TASK predicts that substitutional tin (Sn_Ga) near the interface in an amorphous Al2O3-on-InGa3Zn2O8 stack, both layers amorphous (at a depth of 4.3 Å in amorphous InGa3Zn2O8 from interface 1, 4-fold coordinated by O) (remark: one site in one model; shallow levels aren't counted; includes a wider rearrangement of the stack) has a stable charge across the gap of amorphous InGa3Zn2O8 of 1 e.